{"formula": "S", "sg": "C2/m, #12", "xc": "MS2", "average Fermi velocity [10⁵ m/s]": 4.529}
{"formula": "HfN3TiZr", "sg": "P3m1, #156", "xc": "LAK", "remark": "doubtful: it includes the strain energy of another functional's geometry", "formation energy [eV/atom]": -1.79}
{"formula": "B2HgLiSi2", "sg": "P-3m1, #164", "case": "pressure: 3 GPa", "xc": "DFT-LDA", "mean density of states in a window of roughly ±0.2 eV centred on E_F [states/eV per atom]": 0.243}
{"formula": "GeSSnTe", "sg": "R3m, #160", "case": "(0001) in-plane biaxial strain of -3.6%", "xc": "rev-vdW-DF2", "mean atomic volume [Å^3/atom]": 26.8}
{"formula": "Si8TaTi2Zr", "sg": "C222, #21", "xc": "r2SCAN meta-GGA", "mean atomic volume [Å^3/atom]": 14.8}
{"formula": "CrN2Ti", "sg": "P4/mmm, #123", "case": "(110) in-plane biaxial strain of +2.4%", "xc": "DFT (PBEsol)", "magnetization M [μ_B/atom]": 0.63}
{"formula": "Ga2GeMgN4", "sg": "Pmm2, #25", "xc": "DFT (PBEsol)", "electron effective mass [mₑ]": 0.18}
{"formula": "NbO4Ti", "sg": "P4/mmm, #123", "xc": "LAK", "computed E_gap [eV]": 0.00}
{"formula": "Br3Cl3La2", "sg": "Pm, #6", "xc": "PW91", "remark": "doubtful", "hole effective mass m_h* harmonically averaged over directions [mₑ]": 0.926}
{"formula": "In2SSe", "sg": "R3m, #160", "case": "uniaxial strain ∥ [0001]: -1.5%", "xc": "PBE+D3(BJ)", "average transverse strain [%]": 0.260}
{"formula": "B1 NZr", "xc": "DFT (PBEsol)", "mean density of states in a window of roughly ±0.2 eV centred on E_F [states/eV per atom]": 0.327, "average Fermi velocity [10⁵ m/s]": 10.31}
{"formula": "NbSe8W3", "sg": "P-6m2, #187", "case": "(0001) in-plane biaxial strain of +1%", "xc": "rVV10", "mean density of states in a window of roughly ±0.4 eV centred on E_F [states/eV per atom]": 0.248, "ΔE vs. the undeformed cell [meV atom⁻¹]": 2.649, "average of the two in-plane principal stresses (tension taken as positive) [GPa]": 1.905}